Computed values

Formula	Case	Functional	Remark	Result
a free-standing (100) film of 6 cation layers cut from monoclinic (P21/c) ZrO2	with 2 × (O replaced by 2 F) on each face per 28 Å² cell	r2SCAN+rVV10	not checked against measurements; the k-mesh can miss a band edge	χ (bulk CBM, two-surface average) 3.60 eV
gaseous CI4	name: tetraiodomethane	binary-encounter-Bethe (BEB) theory on Hartree-Fock orbitals with an ωB97M-V threshold	not checked against measurements	total electron impact ionisation cross-section at 70 eV 22.2 Å²; total electron impact ionisation cross-section at 100 eV 20.3 Å²; total electron impact ionisation cross-section at 200 eV 14.7 Å²; total electron impact ionisation cross-section at 500 eV 8.04 Å²; total electron impact ionisation cross-section at 1000 eV 4.74 Å²
amorphous Ta2O5 surface with an OH density of 4.7 nm⁻²	reaction O-H* + Hf(NMe2)4 → O-Hf(NMe2)3* + HNMe2 (Hf(NMe2)4 = tetrakis(dimethylamido)hafnium) at a full inhibitor layer of trimethoxy(propyl)silane (bound by Si(nPr)(OMe)3 + H* → SiC5H13O2* + CH4O; 1.6 per nm²), 1.27 nm² cell, gas at 10 Pa	transition-state theory on ωB97M-V//r2SCAN+rVV10	not checked against measurements; one patch of a glass that a learned potential made; other bonds change too; the slab has a lower form; with estimated vibrations	log10 of the reverse rate constant in s⁻¹ at 250 °C 6.7; log10 of the reactive sticking probability at 250 °C 0.0
non-crystalline In–Ga–Zn oxide with [In]:[Ga]:[Zn] = 1:2:1	In atom (bonded to 6 O; to 5 O without the defect; 2.62 Å from the defect) at interstitial H (charge +1; as a hydroxyl; nearest metals Ga at 2.5 Å, Ga at 2.5 Å, In at 2.6 Å, Ga at 2.9 Å and Ga at 3.3 Å)	r²SCAN	such values missed their lab check, which had only other elements; a learned potential made the glass	¹¹⁵In C_Q -178 MHz; asymmetry parameter η of the electric field gradient tensor 0.74
a 3-atom Cu cluster on bare Si(100), with buckled dimers (p(2×2))	lowest form found, unreacted with the surface	GGA-PBEsol	the same calculation in r2SCAN+rVV10 missed its lab check	average adatom–adatom binding energy per atom of the cluster, isolated-adatom reference (positive = attractive) 0.22 eV; formation energy per atom relative to the bulk metal 0.55 eV; Eb/n relative to isolated gas-phase atoms (positive = bound) 3.53 eV
CHC* → C2* + H* on the Si-terminated NbSi2(10-12) surface	-	harmonic transition-state theory on rev-vdW-DF2	this method missed its lab check on barriers	log₁₀ of the forward rate constant kf (s⁻¹) at 200 °C -2.4; log₁₀ of the forward rate constant kf (s⁻¹) at 300 °C 0.4; log₁₀ of the forward rate constant kf (s⁻¹) at 400 °C 2.3; log10(k_rev/s⁻¹) at 300 °C, per site at unit coverages 4.9
H/Si(001)-(2×1), H-covered everywhere but the reaction site	reaction H2O(g) → OH* + H* (dissociative adsorption) at the two atoms of one dimer (bare Ge and bare Ge), 2.36 nm² cell	transition-state theory on HSE06-D3(BJ)//r2SCAN+rVV10	r2SCAN+rVV10 missed its lab check on barriers	log10 of the rate constant in s⁻¹ from the adsorbed state at 800 °C 8.8; log10 of the rate constant in s⁻¹ from the adsorbed state at 1000 °C 9.3
4H-silicon carbide	Cr dopant on a Si site, 4H polytype, hexagonal (h) Si site, neutral, 2 unpaired electrons, 1e20 defects/cm³, 300 K, relaxation-time approximation	HSE06 (partly with r2SCAN force constants) + T-matrix and Boltzmann transport	the same calculation in r2SCAN missed its lab check; leaves out scattering by the defect's spin or reorientation; from a small supercell, whose images affect the defect strongly	frequency below which phonons carry 50% of the heat 3.4 THz; MFP below which phonons contribute 50% of the lattice thermal conductivity 1300 nm
an isolated pair of neutral Zr and Sn atoms	lowest electronic state found, head-on collision, by centre-of-mass energy	scalar-relativistic MP2	not checked against measurements	distance of closest approach r0 at E = 1 eV 2.073 Å; distance of closest approach r0 at E = 30 eV 1.513 Å; distance of closest approach r0 at E = 100 eV 1.210 Å; distance of closest approach r0 at E = 300 eV 0.942 Å; distance of closest approach r0 at E = 1000 eV 0.699 Å
a-SiO2 after densification	one H2 molecule, at one cell's bottleneck, in a ring of 6 Si and 6 O atoms, centred 1.82 Å from the nearest atom of the undisturbed glass, closest contact H to O 2.25 Å	transition-state theory on r2SCAN+rVV10	not checked against measurements; the glass is a bond-switching model; uncertain by an order of magnitude or more; a real film may be far more permeable	log₁₀[P/(mol m⁻¹ s⁻¹ Pa⁻¹)] (that cell, dilute gas, 25 °C) -27.0; log₁₀[P/(mol m⁻¹ s⁻¹ Pa⁻¹)] (that cell, dilute gas, 200 °C) -22.0; log₁₀[P/(mol m⁻¹ s⁻¹ Pa⁻¹)] (that cell, dilute gas, 400 °C) -19.4; log₁₀[P/(mol m⁻¹ s⁻¹ Pa⁻¹)] (that cell, dilute gas, 900 °C) -16.7
polar o-phase HfO2:Ce (12.5% of cations) with the Ce atoms clustered on neighbouring sites	stress-free, Hf28Ce4O64 cell, single domain, axis 1 the long one and 3 along the polarization as counted from fluorite	HSE	not checked against measurements	elastic tensor component C44 92 GPa; elastic tensor component C55 79 GPa; elastic tensor component C66 119 GPa
amorphous HfO2 surface with an OH density of 6.7 nm⁻²	reaction O-H* + Hf(NMe2)4 → O-Hf(NMe2)3* + HNMe2 (Hf(NMe2)4 = tetrakis(dimethylamido)hafnium) at a full inhibitor layer of (dimethylamino)trimethylsilane (bound by SiMe3(NMe2) + H* → SiC3H9* + C2H7N; 2.5 per nm²), less one molecule per cell,, 1.19 nm² cell, gas at 10 Pa	transition-state theory on ωB97M-V//r2SCAN+rVV10	not checked against measurements; from a constrained structure, not a true saddle; one patch of a glass that a learned potential made; with estimated vibrations	log10 of the net rate per site in s⁻¹ at 150 °C, ignoring competing reactions 4.1; log10 of the net rate per site in s⁻¹ at 250 °C, ignoring competing reactions 4.1; log10 of the net rate per site in s⁻¹ at 350 °C, ignoring competing reactions 4.0